Simulation summary

crystal & space group & system & lab value & theory & remark & result \\
\hline
AuCu$_{2}$ & P-3m1 & - & - & LDA & - & density of states within about 0.2 eV of the Fermi energy 0.289 states/eV per atom; average v$_{F}$ 10.64 10⁵ m/s \\
WSSe & P3m1 & - & - & LDA & - & density of states within about 0.2 eV of the Fermi energy 0.374 states/eV per atom; average v$_{F}$ 3.736 10⁵ m/s; shear modulus (VRH average) 36.23 GPa; polycrystalline Young's modulus (Hill) 90.48 GPa; elastic modulus C$_{11}$ 203.2 GPa; elastic modulus C$_{12}$ 12.09 GPa \\
Ta2Nb2CN3 & I4/mmm & - & - & revTPSS & - & density of states within about 0.2 eV of the Fermi energy 0.457 states/eV per atom \\
PdTe2 & P-3m1 & +2% uniaxial strain along [1-100] & - & PBEsol & - & density of states within about 0.2 eV of the Fermi energy 0.489 states/eV per atom; strain energy 1.963 meV/atom; uniaxial stress (+ tensile, − compressive) 1.441 GPa \\
HfTaN2 & P-6m2 & - & - & LDA & - & density of states within about 0.2 eV of the Fermi energy 0.329 states/eV per atom \\
Na$_{2}$Mn$_{2}$AsSb & P4mm & - & - & r2SCAN & not the ground state & density of states within about 0.2 eV of the Fermi energy 0.581 states/eV per atom; spin polarization around the Fermi energy -19.32 %; largest atomic spin magnetic moment 3.521 μB \\
CoRuNi$_{2}$Ge$_{4}$ & Pm & under uniaxial strain of +2.4% in the [010] direction & - & PBE & - & density of states within about 0.2 eV of the Fermi energy 0.373 states/eV per atom \\
Ni$_{3}$Cu$_{3}$Sn$_{2}$ & Pm & - & - & PBEsol & - & density of states within about 0.2 eV of the Fermi energy 0.521 states/eV per atom \\
Mo$_{4}$N$_{3}$ & I4/mmm & - & - & PBE & - & density of states within about 0.2 eV of the Fermi energy 0.892 states/eV per atom \\
TaNbN2 & Pmma & - & - & PBE & - & density of states within about 0.2 eV of the Fermi energy 0.191 states/eV per atom \\
ordered MnS$_{0.5}$Se$_{0.5}$ & P-6m2 & under 10 GPa pressure & - & r2SCAN & doubtful: the result may owe much to the strain of another method's geometry & density of states within about 0.2 eV of the Fermi energy 0.114 states/eV per atom; largest atomic spin magnetic moment 3.418 μB \\
SrFe$_{2}$ZrO$_{6}$ & P4/mmm & under 8 GPa pressure & - & PBEsol & - & density of states within about 0.2 eV of the Fermi energy 0.540 states/eV per atom; spin polarization around the Fermi energy -55.72 %; largest atomic spin magnetic moment 1.477 μB \\
beryllium (Be) & P6$_{3}$/mmc & - & - & rSCAN & - & density of states within about 0.2 eV of the Fermi energy 0.053 states/eV per atom \\
NbAlN$_{2}$ & P-3m1 & under biaxial strain of +1.2% in the (0001) plane & - & LDA & - & density of states within about 0.2 eV of the Fermi energy 0.269 states/eV per atom; strain energy 5.458 meV/atom; mean in-plane stress σ$_{∥}$ (positive = tensile) 7.744 GPa \\
Fe3Si & Pm-3m & - & Fe3Si (Cu2MnAl type, Fm-3m): ordered moment = 2.15 μB (for Fe, Fe II site) & PBE & - & density of states within about 0.2 eV of the Fermi energy 0.741 states/eV per atom; average v$_{F}$ 2.402 10⁵ m/s; spin polarization around the Fermi energy -63.86 %; largest atomic spin magnetic moment 2.118 μB \\
GdRh$_{3}$B & Pm-3m & under +4.5% shear between [110] and [001] & - & PBEsol & - & density of states within about 0.2 eV of the Fermi energy 0.681 states/eV per atom; spin polarization around the Fermi energy -0.10 %; largest atomic spin magnetic moment 6.805 μB; strain energy 6.453 meV/atom; τ 3.184 GPa \\
SrPtSb & P-6m2 & under biaxial strain of -0.75% in the (0001) plane & - & WC & - & density of states within about 0.2 eV of the Fermi energy 0.481 states/eV per atom; average v$_{F}$ 6.247 10⁵ m/s \\
ZrVS4 & P-6m2 & +1% biaxial strain in the (0001) plane, other dimensions held & - & r2SCAN & - & density of states within about 0.2 eV of the Fermi energy 0.174 states/eV per atom; spin polarization around the Fermi energy 40.21 %; largest atomic spin magnetic moment 1.085 μB \\
NaPb$_{3}$ & P4/mmm & (110) in-plane biaxial strain of -2.25%, no out-of-plane cell relaxation & - & r2SCAN & doubtful & density of states within about 0.2 eV of the Fermi energy 0.461 states/eV per atom; average v$_{F}$ 6.250 10⁵ m/s; strain energy 8.289 meV/atom \\
Cu$_{2}$ZnSnO$_{4}$ & P4mm & under 1.5 GPa pressure & - & r2SCAN & - & density of states within about 0.2 eV of the Fermi energy 0.264 states/eV per atom \\
InBSb2 & P-4m2 & - & - & PBEsol & doubtful & density of states within about 0.2 eV of the Fermi energy 0.124 states/eV per atom \\
CrTiHfN$_{3}$ & I4mm & under +4.5% shear between [110] and [001] & - & PBE & - & density of states within about 0.2 eV of the Fermi energy 0.379 states/eV per atom; spin polarization around the Fermi energy -1.11 %; largest atomic spin magnetic moment 2.645 μB; strain energy 8.082 meV/atom; τ 5.665 GPa \\
SnSi3C2Ge2 & Pmm2 & - & - & TPSS & - & density of states within about 0.2 eV of the Fermi energy 0.218 states/eV per atom \\
C49 TiSi2 & Cmcm & +0.75% biaxial strain in the (001) plane & - & TPSS & doubtful: the average over energy may be far from the value at the Fermi level itself, and can even change the other way & density of states within about 0.2 eV of the Fermi energy 0.266 states/eV per atom \\